Simulation summary

When the neutral lithium vacancy in trigonal Li1 Lu1 Te2 (space group P-3m1) (36 atoms per supercell, pure elements as reference) is calculated with PBEsol, the energy of formation is 2.01 eV.

When monoclinic Ag1 Sc1 Sr2 Te4 (space group P2/m) is calculated with r²SCAN, the compression modulus is 44 GPa.

We ran PBEsol+DMFT on substitutional chlorine on the boron site in hexagonal VB2 (1 in every 16 substituted) and found that its long-time d-shell moment in the paramagnet (maximum over sites) is 0.231 μ_B and its largest instantaneous d-shell magnetic moment is 1.834 μ_B.

When a 2D slab of monoclinic Mo1 S3 Te1 W1 (space group Cm) (1L) is calculated with r²SCAN (remark: doubtful), the EA is 4.57 eV.

We ran r²SCAN on a rhombohedral Mg1 Rh4 Sb2 Y1(11-20) slab (space group R-3m) (t_film = 11.1 Å) and found that its work function Φ is 3.94 eV.

When a tetragonal Co4 P2 Zr1(001) slab (space group P42/mnm) (t_film = 8.7 Å) is calculated with HSE06, the magnetization M is 0.88 μB per atom.

When hexagonal Co1 Hf6 Zn2 (space group P-62m) is calculated with BLYP, the electronic DOS in a window of about ±0.4 eV centered on the Fermi energy is 1.128 states/eV per atom.

We ran r²SCAN on a cubic Au1 Mo1 Ti2(110) slab (space group Fm-3m) (t_film = 8.9 Å) and found that its calculated electronic band gap is 0.00 eV.